Co4GeAs3 in Pm by r2SCAN => modulus of rigidity 95.6 GPa, E 242 GPa, Poisson's ratio 0.26, calculated density 8.51 g/cc, bulk modulus −V(∂P/∂V) 170 GPa, A_U 0.31
rock salt YbSe by r2SCAN+rVV10 => R at λ = 450 nm 16 %, R at λ = 550 nm 15 %, R at λ = 633 nm 20 %, R at λ = 650 nm 21 %